Compound, Case, Theory, Remark, Thermodynamic transition level ε(0/-1) relative to the valence band maximum of amorphous Si₃N₄ [eV]
vacant N site near the interface of SiO₂ on Si₃N₄, 0.7 Å into the amorphous Si3N4 from interface 1, TASK, one site in one model; a metastable level in HSE06; the same calculation in HSE06 missed its lab check, 2.53